Calculated properties

[Zn(C2O4)(OH)(H2O)2]⁻ dissolved in water (distorted trigonal bipyramidal, singlet, ligand bound by 2 carboxyl O; ligand, in any protonation state: oxalate) was studied in ωB97M-V/SMD//B3LYP-D4 with no outer waters, where its highest occupied orbital eigenvalue εH equals -9.631 eV, its lowest unoccupied MO energy (orbital may be spatially diffuse) equals 0.599 eV, its continuum solvation energy equals -406.9 kJ/mol and its electric dipole moment with respect to the center of mass equals 18.46 D. Within ωB97M-V/SMD//B3LYP-D4 with no outer waters, [WF6(H2O)] in water (capped trigonal prismatic, singlet) is found to have a highest occupied orbital eigenvalue εH of -13.377 eV, a lowest unoccupied MO energy (orbital may be spatially diffuse) of -1.703 eV, a continuum solvation energy of -58.1 kJ/mol and a magnitude of the dipole moment of 7.03 D. [ReO2F3(HF)] in water (distorted octahedral coordination, spin singlet) was studied in ωB97M-V/SMD//B3LYP-D4 with no outer waters, where its highest occupied orbital eigenvalue εH equals -12.788 eV, its lowest unoccupied MO energy (orbital may be spatially diffuse) equals -1.882 eV, its continuum solvation energy equals -43.2 kJ/mol and its magnitude of the dipole moment equals 3.70 D. [SiF5(OH)]2− in water (singlet state, octahedral geometry) was studied in ωB97M-V/SMD//B3LYP-D4 with no outer waters, where its highest occupied orbital eigenvalue εH equals -10.024 eV, its lowest unoccupied MO energy (orbital may be spatially diffuse) equals 1.037 eV, its continuum solvation energy equals -900.7 kJ/mol and its electric dipole moment with respect to the center of mass equals 1.94 D. Ni(C2HO4)(H2O)5⁺ (aq) (octahedral, triplet, ligand bound by 1 carboxyl O, protonated at carboxyl O; ligand, in any protonation state: oxalate) was studied in ωB97M-V/SMD//B3LYP-D4 with no outer waters, where its highest occupied orbital eigenvalue εH equals -10.328 eV, its lowest unoccupied MO energy (orbital may be spatially diffuse) equals 0.457 eV, its continuum solvation energy equals -370.2 kJ/mol and its electric dipole moment with respect to the center of mass equals 14.67 D. [MoO2(C3H3O4)(OH)(H2O)] in water (distorted octahedral, singlet, ligand bound by 2 carboxyl O, protonated at carboxyl O; ligand, in any protonation state: malonate) was studied in ωB97M-V/SMD//B3LYP-D4 with no outer waters, where its highest occupied orbital eigenvalue εH equals -11.288 eV, its lowest unoccupied MO energy (orbital may be spatially diffuse) equals -0.290 eV, its continuum solvation energy equals -103.5 kJ/mol and its magnitude of the dipole moment equals 10.84 D. Within ωB97M-V/SMD//B3LYP-D4 with no outer waters, [HfCl(OH)4(H2O)]⁻ dissolved in water (singlet state, octahedral geometry) is found to have a highest occupied orbital eigenvalue εH of -9.666 eV, a lowest unoccupied MO energy (orbital may be spatially diffuse) of 0.698 eV, a continuum solvation energy of -323.0 kJ/mol and an electric dipole moment with respect to the center of mass of 8.27 D. aqueous [Cu(HS)(H2O)] (linear, singlet; ligand, in any protonation state: sulfide) was studied in ωB97M-V/SMD//B3LYP-D4 with no outer waters, where its highest occupied orbital eigenvalue εH equals -8.357 eV, its lowest unoccupied MO energy (orbital may be spatially diffuse) equals 0.545 eV, its continuum solvation energy equals -78.6 kJ/mol and its magnitude of the dipole moment equals 10.26 D.